| compound | symmetry | system | method | remark | result |
|---|---|---|---|---|---|
| trigonal palladium nickel indium antimonide (PdNi2InSb) | P3m1 | - | PET-OMat-S (machine-learned potential) | - | lowest optical-branch frequency at the BZ center (negative for an imaginary mode) 87.23 cm^-1 |
| Cu2Au2InSb | Imm2 | - | DFT (r2SCAN) | - | N(E) within ~0.4 eV of E_F 0.278 states/eV per atom |
| trigonal intermetallic Zr3RuZn2 | P-3m1 | neutral interstitial B atom, calculated in a cell of 36 atoms | hybrid DFT (HSE06) | - | computed energy separation between the highest filled and lowest empty states 0.000 eV |
| rhombohedral intermetallic Mg4Au3In | R-3m | - | hybrid DFT (HSE06) | - | computed band gap 0.00 eV |
| tetragonal yttrium silver selenide (YAgSe2) | P-42_1m | (100) face, 13.2 Å thick | r2SCAN+rVV10 | - | electron affinity (EA) 4.40 eV |
| AlB2-type ScB2 | - | B-site Se, 1/16 substitution | mBEEF | doubtful: it includes the strain energy of another functional's geometry | substitution energy 1.97 eV |
| fluorite CaF2 | - | Ca-site Cd, 1/16 substitution | PET-OMat-S+D3(BJ) (machine-learned potential) | - | substitution energy 5.42 eV |
| Ti4Zn2Al3Ga3 | Cm | - | DFT (PBEsol) | - | heat of formation -0.45 eV/atom |
| orthorhombic Cs5Nb2S4Cl9 | Immm | Nb-site vanadium, 1/4 substitution | hybrid DFT (HSE06) | - | length of lattice vector a 7.392 Å; b-axis lattice constant 10.54 Å; lattice parameter c 16.48 Å; ⟨d⟩ from the doped site to its 9 NNs 2.503 Å; per-atom volume change ΔV/V_0 -0.561 % |
| KGdS2 | R-3m | - | DFT (PBEsol) | - | maximum site-projected spin moment 6.927 Bohr magnetons |
| (100) ThCr2Si2-type HoFe2Si2 surface | - | 3.9 Å thick | v2-sregTM | - | work function 4.23 eV |
| (001) triclinic Ni2SeTe2 surface | P-1 | 19.9 Å thick | HSEsol | - | N(E) within ~0.2 eV of E_F 0.463 states/eV per atom |